DFT results

With r²SCAN+rVV10, we obtain for tricarbonyl(cycloheptatriene)molybdenum adsorbed on a full inhibitor layer of trimethoxy(propyl)silane (bound by Si(nPr)(OMe)3 → SiC5H13O2* + CH3O*; 1.7 per nm²), less one molecule per cell, on bare TiN(100) slab (1.78 nm² cell) (remark: not checked against measurements) a molecular adsorption energy (negative if bound) of -2.01 eV.

With transition-state theory on r²SCAN+rVV10, we obtain for the reaction O-[C3H9Si]* + Y(MeCp)3 → O-Y(MeCp)2* + [C3H9Si]MeCp (Y(MeCp)3 = tris(methylcyclopentadienyl)yttrium) at a full inhibitor layer of (dimethylamino)trimethylsilane (bound by SiMe3(NMe2) + H* → SiC3H9* + C2H7N; 2.8 per nm²) on a-SiO2 with a surface OH coverage of 4.1 per nm² (1.45 nm² cell, gas at 10 Pa) (remark: not checked against measurements; a higher saddle may lie on the way; one patch of a glass that a learned potential made; the slab has a lower form; with estimated vibrations) a log10 of the prefactor of the reaction from the adsorbed state in s⁻¹ (250 °C) of 11.6 and a log10 of the rate constant of the reaction from the adsorbed state in s⁻¹ (250 °C) of -22.9.

Calculations on the reaction Ru(tmm)(CO)3 → Ru(tmm)(CO)2* + CO* (Ru(tmm)(CO)3 = tricarbonyl(trimethylenemethane)ruthenium) at a full inhibitor layer of HCOOH (bound by HCOOH → CHO2* + ½ H2; 6.7 per nm²), less one molecule per cell, on clean Cu(111) surface (1.48 nm² cell) with rev-vdW-DF2//r²SCAN+rVV10 (remark: not checked against measurements; the inhibitors move aside, over an unknown barrier) yield a reaction energy (from the separated reactants to the adsorbed products) of 0.23 eV.

With transition-state theory on HSE06-D3(BJ)//r²SCAN+rVV10, we obtain for the reaction O-H* + HfCpCl3 → O-HfCl3* + CpH (HfCpCl3 = trichloro(cyclopentadienyl)hafnium) at a full inhibitor layer of acetylacetone (enol) (bound by Hacac + OH* → C5H7O2* + H2O; 3.3 per nm²) on a-HfO2 with a surface OH coverage of 6.7 per nm² (1.19 nm² cell, gas at 10 Pa) (remark: not checked against measurements; a surface atom is drawn up, over an unknown barrier; an unconfirmed saddle; one patch of a glass that a learned potential made; with estimated vibrations) a log10 of the rate constant of the reaction from the adsorbed state in s⁻¹ (250 °C) of -10.4.